DFT results

formula, symmetry, system, functional, energy relative to the unstrained cell [meV/atom], shear stress [GPa]
ordered Sn0.5Ge1.5SiN4, Pm, +1.5% shear strain between [001] and [010], DFT-PBE, 0.483, 0.819